{"formula": "Co₂BaO₄", "sg": "I4̄", "xc": "r2SCAN+U", "E_f [eV atom⁻¹]": -1.68}
{"formula": "Ru₃ZrSr₄O₁₂", "sg": "P2₁/c", "xc": "r²SCAN", "E_f [eV atom⁻¹]": -2.43}
{"formula": "ZnInTe2Br", "sg": "I-42d", "xc": "r2SCAN+rVV10", "E_f [eV atom⁻¹]": -0.64}
{"formula": "Fe4CoB2P", "sg": "I4/mcm", "xc": "r²SCAN", "E_f [eV atom⁻¹]": -0.26}